Within rev-vdW-DF2, N2H4 adsorbed on the (111) face of rhodium already covered with 1.9 cyclopentadienyl ligands per square nanometer (in-plane cell area 1.57 nm²) is found to have a minimum adsorbate–surface N–Rh distance of 2.11 angstrom, an intra-adsorbate N–H bond length of 1.03 angstrom and a N-N bond length of the adsorbed species of 1.46 angstrom.